DFT results

F at the Σ13 (431)[1̄11] STGB in bcc Mo, substituting for Mo 1.3 Å from the boundary plane, one solute atom per 1.01 nm²; DFT (r2SCAN) (remark: this method missed its lab check); E_seg relative to a substitutional site in bulk Mo (negative if bound) -1.70 eV